Computed values

compound	symmetry	case	functional	result	measured
Eu2SF2	No. 164	-	r2SCAN shifted to the HSE06 gap	refractive index at 589 nm (E ⊥ c) 2.49; c-axis refractive index at 589 nm 2.52	-
Eu2CuTe4	No. 115	-	r2SCAN+rVV10	formation energy from the elements -1.2 eV per atom	-
Hf2CoSn2	No. 12	-	r2SCAN	electronic density of states N(EF) with SO coupling 0.49 per eV per atom	-
Sc6Zn3Ga	No. 11	-	r2SCAN	⟨V_Bader⟩(Sc) 13.5 Å³; ⟨V_Bader⟩(Zn) 27.9 Å³; ⟨V_Bader⟩(Ga) 32.0 Å³	-
PaHCl2	P63/mmc	-	r2SCAN+rVV10	magnetic moment per atom 0.5 Bohr magnetons per atom	-
Tl2Ta2(HP5O16)(PO4)2	P21/m	-	r2SCAN	average Bader charge of Tl 0.88 e; average Bader charge of Ta 3.18 e; average Bader charge of H 0.70 e; average Bader charge of P 3.88 e; average Bader charge of O -1.50 e	-
HgCd4Cl8	No. 12	-	r2SCAN+rVV10 shifted to the HSE06 gap	theoretical absorption onset energy minus bandgap 1.18 eV; direct-transition absorption onset at α = 10 × 10⁴ cm⁻¹ 3.51 eV; α at 589 nm (direct transitions only) 0.00 per μm; η_max of an ideal 0.5 μm thick solar cell (direct transitions only) 1.1 %	-
Ti20Ge9Sb3	No. 6	-	r2SCAN	g(EF) 0.68 per eV per atom	-
Ca2Sn	No. 194	-	r2SCAN	product of resistivity and electron mean free path along the least favourable axis 124 ×10⁻¹⁶ Ω m²	-
Ag8Sn3	No. 12	-	r2SCAN	free-carrier plasma frequency 6.00 eV; rms Fermi velocity ⟨v_F²⟩^(1/2) 9.24 ×10⁵ m/s; ρ0 × λ 13.5 ×10⁻¹⁶ Ω m²; minimum plasma frequency 4.80 eV; maximum Drude plasma frequency 6.71 eV; ρ0λ along the best axis 10.9 ×10⁻¹⁶ Ω m²	-
Cs2TcI4Br2	No. 12	-	r2SCAN+rVV10	occupation n_4p per Br atom 5.4; occupied Br 4p band center relative to the valence band maximum -2.19 eV	-
Mg2Ir2PdZn5	P4/mbm	-	r2SCAN	nearest-neighbour Ir–Zn distance 2.52 angstrom; nearest-neighbour Mg–Ir distance 2.58 angstrom; nearest-neighbour Pd–Zn distance 2.71 angstrom	-
Y6Cu11O24	P-1	-	HSE06	maximum absolute local magnetic moment on Cu (atomic-sphere integration) 0.70 μ_B	-
InI	Cmcm	-	r2SCAN+rVV10	elastic shear modulus 10.9 GPa; tensile modulus 27.3 GPa; negative ratio of transverse to axial strain 0.26; density 5.58 g/cm³; inverse volume compressibility 18.8 GPa; universal anisotropy 1.4	density = 5310 kg/m³
C6H4BaN2O5	No. 2	-	r2SCAN+rVV10	stiffness coefficient c11 39.6 GPa; stiffness coefficient c12 17.9 GPa; stiffness coefficient c13 17.9 GPa; stiffness coefficient c22 34.7 GPa; stiffness coefficient c23 24.4 GPa; stiffness coefficient c33 70.9 GPa	-
YV6Sn2Ge4	P6/mmm	119Sn Mössbauer spectrum	r2SCAN	Sn isomer shift relative to CaSnO3 or SnO2 1.74 mm/s; tin quadrupole splitting Δ -0.37 mm/s; principal component of the electric field gradient at the tin site 4.48 ×10²¹ V/m²; asymmetry parameter η of the Sn EFG tensor 0.00	-
BaYAgSe3	No. 11	-	HSE06	theoretical direct gap Eg^dir 1.79 eV; bandgap calculated with spin–orbit coupling (SOC) 1.67 eV	-
SrCa2ScSe4	No. 10	-	r2SCAN+rVV10	volume-specific absorption cross-section σ_abs/V of a small sphere in H₂O (400–700 nm) 2.3 μm²/μm³; volume-specific absorption cross-section σ_abs/V of a small sphere in H₂O (700–1350 nm) 13 μm²/μm³	-
Sr2NpZrS6	No. 14	-	HSE06	theoretical Eg 2.5 eV	-
RbBeBr3	No. 12	-	r2SCAN+rVV10	average Bader charge of Rb 0.86 e; average Bader charge of Be 1.69 e; average Bader charge of Br -0.85 e	-
Zr3NbSn2C2	P3m1	-	r2SCAN	occupation n_4d per Zr atom 3.0; Zr 4d-band center vs. EF (occupied states) -2.87 eV; occupation n_4d per Nb atom 4.1; Nb 4d-band center vs. EF (occupied states) -2.99 eV; occupation n_5s per Sn atom 1.4; Sn 5s-band center vs. EF (occupied states) -7.74 eV	-
Ca2ZnP	Amm2	-	r2SCAN	free-carrier plasma frequency 2.64 eV; rms Fermi velocity ⟨v_F²⟩^(1/2) 5.23 ×10⁵ m/s; ρ0 × λ 38.4 ×10⁻¹⁶ Ω m²; minimum plasma frequency 0.81 eV; maximum Drude plasma frequency 4.41 eV; ρ0λ along the best axis 14.2 ×10⁻¹⁶ Ω m²	-
Cu2Mn(PO4)2	P1	-	r2SCAN+U	occupation n_3d per Cu atom 9.2; occupied Cu 3d band center relative to the valence band maximum -4.15 eV; occupation n_3d per Mn atom 5.1; occupied Mn 3d band center relative to the valence band maximum -2.18 eV; occupation n_3p per P atom 1.0; occupied P 3p band center relative to the valence band maximum -6.32 eV	-
LaZr2Zn	No. 99	-	r2SCAN	⟨V_Bader⟩(La) 26.9 Å³; ⟨V_Bader⟩(Zr) 23.3 Å³; ⟨V_Bader⟩(Zn) 22.8 Å³	-
CaMg3Pd4	No. 123	-	r2SCAN	bare Drude plasma energy 5.65 eV; minimum unscreened plasma energy over polarizations 3.81 eV; negative of the ratio of the real to the imaginary part of the permittivity at 633 nm 0.85; solar absorptance at zero transmittance 25 %; T_lum (film thickness 10 nm) 39 %; spectral width of the hyperbolic regime 0.00 eV	-
Ba5Mo2O10	No. 9	-	r2SCAN+U	B/G 2.58; compressional wave velocity 4.40 km/s; transverse wave speed cT 2.23 km/s; mean sound velocity vm 2.49 km/s; θD 290 K; glass limit of κ_lat 0.75 W/mK	-
KSr3(CO3)4	No. 155	-	r2SCAN	g(EF) 0.62 per eV per atom	-
Sr2PtGa3	No. 194	-	r2SCAN	ε1 at 633 nm -3.1; Im(ε) at 633 nm 16	-
(H3O)2C2O2N8	No. 12	-	r2SCAN+rVV10	valence-band separation Ev1 − Ev2 0.50 eV	-
BaGeSb	No. 187	-	r2SCAN+rVV10	average Bader charge of Ba 1.29 e; average Bader charge of Ge -0.58 e; average Bader charge of Sb -0.71 e	-
NaMnTiS4	No. 10	-	r2SCAN	principal component of the electric field gradient at the sodium site -0.73 ×10²¹ V/m²; asymmetry parameter η of the Na EFG tensor 0.35; size of the Na NMR quadrupolar coupling CQ 1.83 MHz; max. NQR freq. (Na) 0.934 MHz; principal component of the electric field gradient at the manganese site 1.68 ×10²¹ V/m²; asymmetry parameter η of the Mn EFG tensor 0.26	-
Cu2MoO5	No. 12	-	r2SCAN	theoretical Eg 1.0 eV	-